Computed values

| compound | space group | system | functional | remark | εs | measured |
|---|---|---|---|---|---|---|
| CdCN2 | R-3m | +1.2% shear strain between [11-20] and [1-100] | DFT-PBEsol | - | 11.7 | - |
| BeSr2N2 | #139 | - | r2SCAN+D4 | - | 15.6 | - |
| 10H-zinc(II) sulfide | #186 | ε_biax = +1.5% in the (11-20) plane | DFT-PBEsol | - | 9.2 | unstrained ZnS (phase not stated): static permittivity = 8.7 |
| MgSiS3 | #148 | - | r2SCAN+D3(BJ)-ATM | - | 13.2 | - |
| Al4CS4 | #36 | - | DFT-PBEsol | - | 9.8 | - |
| Zn2SiO4 | I-42d | at 9 GPa | DFT (r2SCAN) | - | 10.5 | Zn2SiO4 (willemite, R-3) at ambient pressure: static permittivity = 6.6 (ceramic, at microwave frequency) |
| half-Heusler PtHfGe | - | - | DFT-PBEsol | - | 20.2 | - |
| Nb5TaK2O16 | #1 | - | DFT-PBEsol | doubtful: the cell isn't fully relaxed | 22.4 | - |
| CaSbO2Cl | P21/m | +2% biaxial strain in the (001) plane | DFT-PBEsol | - | 15.5 | - |
| InAlNa4I6 | #12 | - | DFT-PBEsol | doubtful: it relaxed to a cell whose proportions differ from the given one's by over 8% | 14.9 | - |
| Al2Na6As3P | #8 | - | DFT (r2SCAN) | - | 15.4 | - |
| Zn4As2IBr | #82 | ε_biax = +1.6% in the (100) plane | DFT-PBEsol | doubtful | 15.0 | - |
| Ga2Al3As5 | Cm | at 2 GPa | DFT-PBEsol | - | 12.6 | - |
| lithium niobite | #160 | - | DFT-PBEsol | - | 14.6 | - |
| Sc4Ba3O9 | #166 | - | DFT-PBEsol | - | 30.7 | - |
| BiSrSe3 | #12 | - | DFT-PBEsol | - | 33.6 | - |